First-principles data

ZrFePdSi2 [#119], (1 0 0) facet, slab thickness = 5.8 Å by DFT-PBEsol (remark: doubtful: it includes the strain energy of another functional's geometry) => surface energy 2.47 J/m2